Computed values

Q: What does r2SCAN give for PrCo2Ga (Pmma)?
A: The density is 7.56 g/cm³, the energy above competing phases is 61 meV/atom and the states at Fermi level is 0.59 per eV per atom.